Simulation summary

Calculations on initially unpassivated RuAl(110) with sulfur adsorbed to an areal density of 16.0 atoms/nm² (simulation cell with a 1.00 nm² cross-section parallel to the surface) with r2SCAN+rVV10 (remark: a rebuilt layer, which a real surface needn't reach; from a provisional projection; r2SCAN+rVV10's magnetism here may be an artefact) yield a mean ICOHP per S-Ru bond, added S with 5 Ru neighbors of -2.54 eV and a ⟨ICOBI⟩(S–Ru), added S, CN_Ru = 5 of 0.38.
Calculations on the Ru(0001) surface carrying 15.9 adsorbed sulfur atoms per nm², with no termination before adsorption (simulation cell with a 0.76 nm² cross-section parallel to the surface) with r2SCAN+rVV10 (remark: a rebuilt layer, which a real surface needn't reach; from a provisional projection) yield a mean ICOHP per S-Ru bond, added S with 3 Ru neighbors of -3.51 eV and a ⟨ICOBI⟩(S–Ru), added S, CN_Ru = 3 of 0.60.